crystal  method  remark  vacancy-mediated migration barrier of substitutional W on Ir sites along [1-10], as an W–vacancy pair [eV]  vacancy-mediated migration barrier of substitutional W on Ir sites along [11-1], as an W–vacancy pair [eV]
grain boundary diffusion of W along the Σ3(112)[1-10] symmetric tilt boundary of fcc Ir  RPBE  the same calculation in r2SCAN missed its lab check  1.89  2.01